Q: What does PBEsol give for the wurtzite CdSe(10-10) surface (14.9 Å thick film)?
A: The mean distance to the nearest neighbour is 2.602 Å, the distance between the film's outermost nuclei is 12.95 Å and the shortest distance between two atoms is 2.524 Å.